Simulation summary

orthorhombic Ni3InAs (#59) by r2SCAN → ħω_p 4.22 eV, rms band velocity at the Fermi level 4.35 ×10⁵ m/s, bulk resistivity × electron mean free path 12.8 ×10⁻¹⁶ Ω m², ħω_p,min 2.79 eV, maximum plasma frequency 5.50 eV, ρ × λ (best axis) 8.07 ×10⁻¹⁶ Ω m²
Fe2O(BO3) (Pmc21) by r2SCAN+U → average Bader volume of Fe 8.5 Å^3, average Bader volume of B 1.6 Å^3, average Bader volume of O 12.6 Å^3